Relaxed structures from a DFT study of interstitial Au at the 90° Shockley partial in Si (Fd-3m)

They can include metastable forms and reference structures, such as a clean host or a free molecule. Learned potentials proposed many of the starting structures, and made any amorphous part.

The defect in the dipole's cell (AuSi576, charge -3, net moment 0.8 μB), relaxed in r2SCAN:
577
Lattice="18.8433 -18.9121 -0.0004 21.0148 18.9121 -0.0003 0 0 15.3992" pbc="T T T"
Si 16.448 -13.007 0.034
Si 23.082 -12.99 0.042
Si 18.662 -12.21 0.033
Si 25.253 -12.152 0.04
Si 11.916 -9.878 0.025
Si 25.216 -9.818 -0.001
Si 7.476 -6.657 0.041
Si 9.705 -5.794 0.04
Si 30.68 5.806 0.005
Si 32.925 6.629 0.032
Si 26.252 9.059 0.002
Si 28.488 9.859 0.023
Si 15.164 12.195 0.022
Si 21.761 12.208 0.023
Si 17.363 12.97 0.003
Si 23.976 12.999 0.035
Si 17.293 15.308 0.026
Si 19.461 16.15 0.047
Si 21.012 -16.154 0.082
Si 16.547 -15.364 0.066
Si 9.702 -3.377 0.061
Si 5.08 -2.747 0.091
Si 38.122 -0.393 0.057
Si 35.921 0.386 0.081
Si 35.36 2.707 0.075
Si 8.652 2.899 0.126
Si 4.344 3.569 0.09
Si 23.885 15.359 0.068
Si 4.757 -0.39 0.237
Si 2.505 0.402 0.157
Si 9.105 0.619 0.515
Au 32.923 0.066 1.268
Si 11.367 0.622 1.44
Si 15.74 -0.407 1.709
Si 19.863 -3.556 1.85
Si 13.144 -3.487 1.827
Si 15.435 -2.751 1.831
Si 28.721 -0.456 1.755
Si 22.329 -0.386 1.812
Si 17.99 0.39 1.781
Si 24.557 0.42 1.797
Si 18.284 2.738 1.832
Si 11.781 2.907 1.789
Si 13.996 3.593 1.813
Si 15.26 -12.279 1.948
Si 15.256 -9.892 1.921
Si 21.936 -9.842 1.923
Si 28.519 -9.783 1.877
Si 17.49 -9.088 1.916
Si 10.803 -9.039 1.948
Si 24.132 -9.026 1.919
Si 30.74 -6.767 1.879
Si 17.528 -6.72 1.882
Si 24.146 -6.679 1.89
Si 13.074 -5.867 1.879
Si 19.757 -5.915 1.88
Si 26.351 -5.895 1.875
Si 32.901 -5.89 1.935
Si 26.418 -3.547 1.858
Si 28.637 -2.825 1.86
Si 22.09 -2.739 1.851
Si 24.929 2.757 1.865
Si 20.514 3.548 1.85
Si 27.222 3.498 1.873
Si 14.055 5.934 1.851
Si 20.632 5.905 1.878
Si 27.314 5.871 1.904
Si 29.573 6.628 1.946
Si 16.261 6.705 1.871
Si 22.86 6.703 1.891
Si 9.689 6.81 1.868
Si 29.598 9.028 1.949
Si 16.279 9.052 1.901
Si 22.901 9.064 1.917
Si 11.906 9.826 1.877
Si 18.482 9.846 1.912
Si 25.13 9.851 1.93
Si 18.449 12.197 1.941
Si 17.697 -16.155 1.992
Si 19.892 -15.355 1.999
Si 19.783 -12.999 1.961
Si 21.979 -12.197 1.961
Si 10.822 -6.635 1.953
Si 6.324 -5.885 1.971
Si 6.258 -3.513 2.004
Si 32.858 -3.525 1.966
Si 35.084 -2.848 1.974
Si 8.477 -2.65 2.02
Si 35.037 -0.526 2.02
Si 31.653 2.661 1.985
Si 5.446 2.77 2.025
Si 34.041 3.343 1.972
Si 7.573 3.666 2.038
Si 34.037 5.772 1.957
Si 7.51 5.999 1.97
Si 25.113 12.22 1.956
Si 20.647 12.998 1.952
Si 20.552 15.353 1.983
Si 22.748 16.149 2
Si 1.439 -0.401 2.08
Si 39.05 0.399 2.054
Si 5.826 0.422 2.183
Si 30.825 0.416 2.243
Si 8.101 -0.309 2.374
Si 12.384 -0.31 3.434
Si 14.671 0.398 3.61
Si 12.027 -2.653 3.744
Si 19.049 -0.409 3.721
Si 27.724 0.349 3.701
Si 21.282 0.411 3.746
Si 15.002 2.743 3.731
Si 10.779 3.759 3.739
Si 18.615 -9.86 3.844
Si 25.216 -9.819 3.846
Si 14.148 -9.071 3.84
Si 20.828 -9.06 3.842
Si 27.412 -9.04 3.804
Si 14.183 -6.689 3.806
Si 20.85 -6.703 3.811
Si 27.405 -6.719 3.796
Si 29.625 -6.039 3.789
Si 16.43 -5.918 3.801
Si 23.059 -5.895 3.81
Si 29.625 -3.733 3.782
Si 16.533 -3.556 3.763
Si 23.146 -3.542 3.782
Si 18.783 -2.759 3.772
Si 25.357 -2.75 3.779
Si 25.518 -0.395 3.754
Si 28.288 2.675 3.825
Si 21.59 2.758 3.779
Si 17.222 3.535 3.759
Si 23.84 3.559 3.793
Si 17.326 5.893 3.791
Si 23.961 5.917 3.817
Si 10.781 6.067 3.781
Si 13.001 6.743 3.781
Si 19.541 6.694 3.806
Si 26.21 6.689 3.832
Si 12.999 9.065 3.801
Si 19.576 9.05 3.834
Si 21.79 9.849 3.846
Si 15.19 9.858 3.821
Si 15.152 12.2 3.847
Si 21.014 -16.155 3.93
Si 16.523 -15.376 3.897
Si 16.433 -13.017 3.875
Si 23.082 -12.991 3.891
Si 18.65 -12.22 3.876
Si 25.254 -12.153 3.889
Si 11.915 -9.878 3.867
Si 7.478 -6.657 3.891
Si 9.706 -5.795 3.889
Si 9.704 -3.378 3.91
Si 31.739 -2.819 3.928
Si 5.082 -2.748 3.94
Si 35.317 2.718 3.9
Si 30.618 3.434 3.946
Si 4.346 3.569 3.939
Si 30.669 5.828 3.91
Si 32.921 6.631 3.877
Si 26.251 9.064 3.855
Si 28.489 9.859 3.876
Si 21.762 12.207 3.873
Si 17.351 12.97 3.882
Si 23.977 12.997 3.886
Si 17.272 15.308 3.926
Si 23.887 15.357 3.918
Si 19.436 16.152 3.916
Si 37.977 -0.4 3.994
Si 2.514 0.403 4.005
Si 35.718 0.382 4.032
Si 8.652 2.898 3.975
Si 4.763 -0.391 4.083
Si 31.08 -0.592 4.38
Si 9.108 0.619 4.364
Si 11.368 0.623 5.288
Si 28.912 -0.643 5.432
Si 15.739 -0.407 5.563
Si 17.988 0.39 5.639
Si 11.781 2.908 5.639
Si 28.514 -9.788 5.727
Si 30.724 -6.774 5.722
Si 17.536 -6.706 5.733
Si 24.131 -6.702 5.738
Si 13.076 -5.867 5.727
Si 19.763 -5.909 5.733
Si 26.334 -5.937 5.722
Si 19.866 -3.551 5.705
Si 26.37 -3.606 5.704
Si 13.145 -3.487 5.677
Si 28.578 -2.934 5.69
Si 15.437 -2.751 5.682
Si 22.093 -2.739 5.71
Si 22.322 -0.387 5.689
Si 24.545 0.424 5.697
Si 18.283 2.737 5.684
Si 24.921 2.762 5.727
Si 20.512 3.549 5.706
Si 27.21 3.513 5.747
Si 13.995 3.593 5.663
Si 14.054 5.934 5.702
Si 20.631 5.906 5.731
Si 16.258 6.708 5.715
Si 22.859 6.704 5.746
Si 9.687 6.807 5.718
Si 16.277 9.055 5.741
Si 11.898 9.821 5.724
Si 17.687 -16.154 5.831
Si 19.885 -15.356 5.842
Si 13.074 -13.032 5.807
Si 19.776 -13.002 5.807
Si 15.302 -12.226 5.797
Si 21.974 -12.204 5.808
Si 15.277 -9.856 5.77
Si 21.928 -9.851 5.772
Si 17.506 -9.068 5.766
Si 10.805 -9.039 5.796
Si 24.123 -9.042 5.768
Si 10.825 -6.635 5.801
Si 32.903 -5.959 5.783
Si 6.325 -5.885 5.821
Si 32.837 -3.623 5.826
Si 34.984 -2.772 5.832
Si 31.924 2.681 5.845
Si 34.163 3.509 5.826
Si 27.31 5.884 5.764
Si 7.508 5.998 5.82
Si 29.564 6.655 5.823
Si 29.595 9.046 5.811
Si 22.9 9.065 5.77
Si 18.482 9.839 5.764
Si 25.13 9.851 5.784
Si 18.451 12.187 5.798
Si 25.114 12.22 5.808
Si 20.646 12.997 5.8
Si 20.554 15.352 5.832
Si 22.75 16.149 5.848
Si 6.259 -3.513 5.854
Si 8.479 -2.65 5.869
Si 1.45 -0.401 5.919
Si 34.587 -0.428 5.939
Si 39.067 0.405 5.895
Si 5.447 2.769 5.874
Si 7.574 3.666 5.887
Si 5.83 0.422 6.031
Si 32.286 0.339 6.121
Si 8.105 -0.309 6.223
Si 12.381 -0.31 7.283
Si 28.01 0.307 7.44
Si 25.711 -0.391 7.546
Si 14.666 0.398 7.46
Si 27.41 -6.719 7.65
Si 29.632 -6.042 7.645
Si 29.63 -3.737 7.626
Si 16.534 -3.552 7.616
Si 23.17 -3.529 7.636
Si 18.785 -2.756 7.627
Si 12.027 -2.654 7.593
Si 25.391 -2.737 7.627
Si 19.049 -0.406 7.582
Si 21.286 0.412 7.616
Si 14.998 2.743 7.581
Si 28.372 2.66 7.633
Si 21.59 2.758 7.635
Si 17.217 3.537 7.607
Si 10.779 3.76 7.59
Si 17.323 5.894 7.637
Si 10.78 6.068 7.631
Si 12.999 6.747 7.631
Si 16.449 -12.999 7.727
Si 23.081 -12.99 7.739
Si 18.663 -12.208 7.727
Si 25.253 -12.152 7.739
Si 11.919 -9.862 7.722
Si 18.625 -9.849 7.695
Si 25.216 -9.818 7.697
Si 14.155 -9.061 7.693
Si 20.838 -9.051 7.693
Si 27.414 -9.04 7.658
Si 7.477 -6.651 7.745
Si 14.185 -6.682 7.658
Si 20.863 -6.693 7.662
Si 16.433 -5.913 7.653
Si 23.076 -5.885 7.661
Si 9.707 -5.795 7.739
Si 23.841 3.559 7.654
Si 30.702 5.798 7.739
Si 23.96 5.917 7.673
Si 19.539 6.693 7.657
Si 26.21 6.687 7.692
Si 32.937 6.653 7.733
Si 19.575 9.047 7.685
Si 12.996 9.07 7.651
Si 26.252 9.063 7.71
Si 15.196 9.841 7.672
Si 21.787 9.85 7.695
Si 28.487 9.868 7.734
Si 15.163 12.175 7.7
Si 21.762 12.209 7.721
Si 17.344 12.995 7.715
Si 23.977 12.999 7.734
Si 17.252 15.347 7.748
Si 21.012 -16.153 7.774
Si 16.553 -15.358 7.754
Si 9.705 -3.378 7.759
Si 31.768 -2.873 7.775
Si 5.084 -2.747 7.788
Si 37.975 -0.398 7.797
Si 2.521 0.405 7.846
Si 35.718 0.394 7.815
Si 35.355 2.749 7.756
Si 8.653 2.899 7.825
Si 30.711 3.385 7.755
Si 4.345 3.569 7.786
Si 23.888 15.358 7.766
Si 19.431 16.154 7.754
Si 4.769 -0.389 7.93
Si 31.338 -0.588 8.148
Si 9.112 0.621 8.212
Si 11.369 0.624 9.137
Si 29.12 -0.584 9.288
Si 15.73 -0.406 9.414
Si 13.142 -3.485 9.529
Si 28.654 -2.872 9.54
Si 15.434 -2.75 9.533
Si 22.408 -0.385 9.517
Si 17.976 0.394 9.49
Si 24.678 0.403 9.508
Si 18.275 2.742 9.534
Si 11.78 2.909 9.489
Si 13.994 3.596 9.513
Si 15.314 -12.216 9.65
Si 15.285 -9.847 9.622
Si 21.94 -9.839 9.623
Si 28.515 -9.787 9.58
Si 17.514 -9.06 9.617
Si 24.136 -9.025 9.619
Si 30.728 -6.769 9.582
Si 17.544 -6.699 9.583
Si 24.155 -6.68 9.589
Si 32.918 -5.98 9.633
Si 13.075 -5.864 9.579
Si 19.773 -5.902 9.583
Si 26.361 -5.9 9.574
Si 26.429 -3.557 9.555
Si 19.879 -3.544 9.554
Si 22.111 -2.731 9.559
Si 24.964 2.751 9.562
Si 27.268 3.472 9.577
Si 20.505 3.55 9.554
Si 14.052 5.937 9.552
Si 20.627 5.905 9.579
Si 27.332 5.855 9.604
Si 16.26 6.702 9.566
Si 22.854 6.708 9.594
Si 9.687 6.807 9.569
Si 16.28 9.045 9.593
Si 22.898 9.067 9.618
Si 11.899 9.824 9.578
Si 18.479 9.848 9.608
Si 25.127 9.856 9.632
Si 18.446 12.201 9.635
Si 20.646 12.999 9.646
Si 17.703 -16.147 9.684
Si 19.899 -15.349 9.693
Si 13.09 -13.024 9.66
Si 19.786 -12.994 9.658
Si 21.983 -12.194 9.659
Si 10.807 -9.035 9.65
Si 10.823 -6.632 9.654
Si 6.324 -5.879 9.671
Si 32.866 -3.653 9.674
Si 6.26 -3.509 9.702
Si 35.004 -2.767 9.678
Si 8.48 -2.65 9.718
Si 39.064 0.408 9.711
Si 31.967 2.655 9.692
Si 5.446 2.77 9.723
Si 34.185 3.518 9.68
Si 7.573 3.667 9.736
Si 7.508 5.999 9.67
Si 29.586 6.63 9.657
Si 29.603 9.032 9.653
Si 25.114 12.223 9.655
Si 20.55 15.354 9.674
Si 22.748 16.15 9.692
Si 1.449 -0.399 9.751
Si 34.711 -0.408 9.772
Si 32.457 0.324 9.934
Si 5.84 0.425 9.874
Si 8.111 -0.309 10.07
Si 12.375 -0.309 11.136
Si 14.661 0.4 11.312
Si 12.024 -2.653 11.445
Si 19.065 -0.405 11.412
Si 25.79 -0.375 11.417
Si 28.148 0.278 11.379
Si 21.311 0.408 11.429
Si 14.997 2.744 11.432
Si 10.777 3.758 11.44
Si 18.631 -9.843 11.546
Si 25.222 -9.81 11.548
Si 14.158 -9.059 11.544
Si 20.844 -9.044 11.543
Si 27.419 -9.027 11.508
Si 14.187 -6.68 11.509
Si 20.872 -6.686 11.512
Si 27.421 -6.702 11.502
Si 29.639 -6.009 11.501
Si 16.436 -5.911 11.503
Si 23.086 -5.874 11.51
Si 29.663 -3.697 11.492
Si 16.536 -3.55 11.464
Si 23.193 -3.518 11.483
Si 18.789 -2.754 11.472
Si 25.416 -2.714 11.477
Si 28.397 2.647 11.498
Si 21.597 2.757 11.471
Si 17.215 3.54 11.461
Si 23.849 3.554 11.479
Si 17.321 5.898 11.493
Si 23.963 5.914 11.51
Si 10.779 6.065 11.482
Si 12.998 6.747 11.483
Si 19.538 6.694 11.504
Si 26.213 6.684 11.521
Si 19.574 9.049 11.528
Si 12.996 9.07 11.504
Si 26.252 9.061 11.55
Si 15.201 9.83 11.523
Si 21.787 9.85 11.543
Si 21.017 -16.15 11.627
Si 16.566 -15.352 11.606
Si 16.458 -12.993 11.579
Si 23.085 -12.985 11.591
Si 18.671 -12.202 11.579
Si 25.257 -12.146 11.59
Si 11.923 -9.863 11.573
Si 7.476 -6.652 11.59
Si 9.706 -5.794 11.591
Si 9.702 -3.378 11.612
Si 31.816 -2.86 11.602
Si 5.085 -2.746 11.635
Si 38.038 -0.394 11.643
Si 35.375 2.75 11.61
Si 30.731 3.375 11.593
Si 4.348 3.573 11.638
Si 30.715 5.791 11.582
Si 32.946 6.652 11.585
Si 28.487 9.866 11.572
Si 15.172 12.16 11.551
Si 21.763 12.208 11.567
Si 17.351 12.989 11.563
Si 23.978 12.999 11.582
Si 17.263 15.341 11.596
Si 23.89 15.357 11.611
Si 19.442 16.152 11.604
Si 2.536 0.409 11.675
Si 35.809 0.404 11.656
Si 8.65 2.898 11.675
Si 4.777 -0.388 11.768
Si 31.433 -0.559 11.863
Si 9.102 0.619 12.068
Si 11.362 0.623 12.992
Si 29.216 -0.572 13.341
Si 15.739 -0.406 13.257
Si 17.989 0.391 13.327
Si 24.632 0.412 13.32
Si 11.779 2.907 13.34
Si 28.515 -9.785 13.429
Si 30.726 -6.759 13.435
Si 17.544 -6.7 13.432
Si 24.157 -6.675 13.44
Si 13.075 -5.867 13.43
Si 19.772 -5.902 13.431
Si 26.363 -5.89 13.425
Si 13.143 -3.486 13.378
Si 19.879 -3.544 13.4
Si 26.436 -3.545 13.408
Si 28.66 -2.855 13.415
Si 15.435 -2.75 13.381
Si 22.111 -2.732 13.401
Si 22.382 -0.384 13.351
Si 18.283 2.74 13.38
Si 24.942 2.755 13.399
Si 20.514 3.55 13.398
Si 27.23 3.495 13.395
Si 13.993 3.594 13.364
Si 14.053 5.935 13.402
Si 20.63 5.907 13.426
Si 27.319 5.87 13.44
Si 16.258 6.708 13.423
Si 22.86 6.703 13.439
Si 9.687 6.809 13.419
Si 11.897 9.832 13.429
Si 17.706 -16.146 13.539
Si 19.899 -15.347 13.547
Si 13.096 -13.028 13.514
Si 19.787 -12.992 13.511
Si 15.317 -12.216 13.502
Si 21.984 -12.192 13.51
Si 15.285 -9.849 13.473
Si 21.941 -9.837 13.474
Si 17.514 -9.061 13.467
Si 10.806 -9.04 13.5
Si 24.137 -9.022 13.469
Si 10.824 -6.635 13.505
Si 32.924 -5.99 13.479
Si 6.322 -5.883 13.521
Si 32.877 -3.67 13.504
Si 35.015 -2.782 13.528
Si 39.138 0.421 13.539
Si 31.979 2.669 13.531
Si 34.2 3.515 13.538
Si 7.508 5.999 13.521
Si 29.573 6.644 13.482
Si 29.598 9.039 13.492
Si 16.278 9.055 13.455
Si 22.899 9.064 13.466
Si 18.484 9.839 13.455
Si 25.13 9.851 13.479
Si 18.456 12.186 13.477
Si 25.112 12.22 13.505
Si 20.652 12.994 13.495
Si 20.564 15.348 13.52
Si 22.758 16.149 13.538
Si 6.256 -3.511 13.554
Si 8.475 -2.649 13.57
Si 1.495 -0.397 13.589
Si 34.813 -0.418 13.595
Si 32.6 0.37 13.633
Si 5.444 2.77 13.575
Si 7.572 3.666 13.588
Si 5.819 0.422 13.732
Si 8.096 -0.309 13.926
Si 12.381 -0.31 14.984
Si 31.124 -0.634 15.126
Si 27.892 0.34 15.134
Si 14.669 0.398 15.159
Si 16.533 -3.555 15.313
Si 23.173 -3.527 15.333
Si 18.784 -2.758 15.318
Si 12.025 -2.653 15.294
Si 25.389 -2.723 15.325
Si 19.056 -0.408 15.259
Si 25.634 -0.372 15.268
Si 21.295 0.411 15.273
Si 15.001 2.743 15.28
Si 28.306 2.676 15.325
Si 21.595 2.757 15.322
Si 17.221 3.537 15.308
Si 23.848 3.554 15.331
Si 10.778 3.761 15.29
Si 17.325 5.894 15.342
Si 10.781 6.068 15.331
Si 13 6.748 15.331
Si 18.624 -9.852 15.397
Si 14.149 -9.07 15.394
Si 20.837 -9.05 15.394
Si 27.411 -9.038 15.358
Si 14.183 -6.689 15.359
Si 20.863 -6.693 15.361
Si 27.404 -6.717 15.352
Si 29.62 -6.037 15.364
Si 16.43 -5.916 15.352
Si 23.074 -5.881 15.359
Si 29.631 -3.732 15.352
Si 31.767 -2.876 15.388
Si 30.631 3.404 15.382
Si 23.963 5.913 15.362
Si 19.541 6.695 15.355
Si 26.213 6.681 15.374
Si 13 9.071 15.35
Si 19.575 9.051 15.382
Si 21.789 9.85 15.394
Si 15.195 9.855 15.385
